## saddle point of the gas-phase H2O + c-(NHSiH2NHSiH2) → NH2SiH2NHSiH2OH reaction, singlet path; second reactant: a molecular model of a silazane ring of two Si; surface modeled: silicon nitride
ωB97X-D3(BJ) results
Si···O separation in the nascent bond: 1.93 Å
Mayer's bond order for the nascent silicon-oxygen bond: 0.61

## gaseous SiI3OC(CH3)(CHC(CH3)(O))
PBE0-D3(BJ) results
Si–O distance: 1.73 Å
shortest Si-I interatomic distance: 2.470 Å
longest Si–I bond distance: 2.56 Å

## the second transition state in the aqueous cleavage of the Si-O bond of Si(OH)2F-OSiH3 (a cluster model of SiO2) by water (helped by H2SO4), 3 further explicit waters, etchant at 1 mol/L, its parts already together, associative path; at this point: H transfer
B3LYP-D4/C-PCM results
Si-O bond distance (bond to the leaving group): 1.765 Å
magnitude of the imaginary vibrational frequency: 412 cm^-1

## product complex of the gas-phase ligand exchange Ir(acac)(cod) + Si2H6 → IrH(cod) + CH3C(O)CHC(CH3)OSiH2SiH3, singlet; acac: acetylacetonate, cod: 1,5-cyclooctadiene
ωB97X-D3(BJ) results
silicon–oxygen distance for the bond that the reaction forms: 1.73 Å
Mayer bond order of the new Si–O bond made by the reaction: 0.83

## third intermediate in the aqueous cleavage of the Si-O bond of Si(OH)3-OSn(OH)3 (a cluster model of a silicate of Sn) by HF2⁻, 3 further explicit waters, etchant at 1 mol/L, associative path; at this point: adduct
B3LYP-D4/C-PCM results
Si-O bond distance (bond to the leaving group): 1.889 Å
Si–F bond distance (new bond): 1.706 Å
bond angle between the newly attached and departing groups: 175 deg

## intermediate in the aqueous cleavage of the Si-O bond of Si((CH2)3NH2)(OH)2-OSiH3 (a cluster model of a low-k film or a silane's monolayer) by HF, 3 further explicit waters, etchant at 1 mol/L, associative path; at this point: adduct
B3LYP-D4/C-PCM results
Si-O bond distance (bond to the leaving group): 1.806 Å
Si–F bond distance (new bond): 1.764 Å
bond angle between the newly attached and departing groups: 174 deg

## transition state in the aqueous cleavage of the Si-O bond of Si(CH3)3-OSi(CH3)3 by acid hydrolysis with H3O⁺, 3 further explicit waters, etchant at 1 mol/L, direct path with no adduct; at this point: Si-O forms and Si-O breaks
B3LYP-D4/C-PCM results
remark: a structure keeps a stray imaginary mode
Si-O bond distance (bond to the leaving group): 1.859 Å
magnitude of the imaginary vibrational frequency: 79 cm^-1
interatomic distance r(Si-O) for the developing bond: 2.454 Å
∠(incoming group···central atom–leaving group): 178 deg

## third transition state in the aqueous cleavage of the Si-O bond of Si(OH)F2-OH by HF with H3O⁺, 3 further explicit waters, etchant at 1 mol/L, its parts already together, associative path; at this point: Si-O breaks
B3LYP-D4/C-PCM results
Si-O bond distance (bond to the leaving group): 2.416 Å
magnitude of the imaginary vibrational frequency: 96 cm^-1

## first intermediate in the aqueous cleavage of the Si-O bond of SiF3-OSi(OH)3 (a cluster model of SiO2) by NH2OH (by its O), 3 further explicit waters, etchant at 1 mol/L, associative path; at this point: adduct
B3LYP-D4/C-PCM results
Si-O bond distance (bond to the leaving group): 1.641 Å

## first transition state in the aqueous cleavage of the Si-O bond of SiF3-OSi(OSiH3)3 (a cluster model of SiO2) by acid hydrolysis with H3O⁺, 3 further explicit waters, etchant at 1 mol/L, associative path; at this point: Si-O forms
B3LYP-D4/C-PCM results
Si-O bond distance (bond to the leaving group): 1.603 Å
magnitude of the imaginary vibrational frequency: 147 cm^-1
interatomic distance r(Si-O) for the developing bond: 2.261 Å
∠(incoming group···central atom–leaving group): 81 deg

## fourth transition state in the aqueous cleavage of the Si-O bond of SiF3-OSi(OH)3 (a cluster model of SiO2) by H3PO4 with H3O⁺, 3 further explicit waters, etchant at 1 mol/L, its parts already together, associative path; at this point: Si-O breaks
B3LYP-D4/C-PCM results
Si-O bond distance (bond to the leaving group): 3.023 Å
magnitude of the imaginary vibrational frequency: 44 cm^-1

## first transition state in the aqueous cleavage of the Si-O bond of Si(OH)3-OSiH3 (a cluster model of SiO2) by acid hydrolysis with H3O⁺, no further explicit waters, etchant at 1 mol/L, associative path; at this point: Si-O forms
B3LYP-D4/C-PCM results
Si-O bond distance (bond to the leaving group): 1.752 Å
magnitude of the imaginary vibrational frequency: 71 cm^-1
interatomic distance r(Si-O) for the developing bond: 2.937 Å
∠(incoming group···central atom–leaving group): 165 deg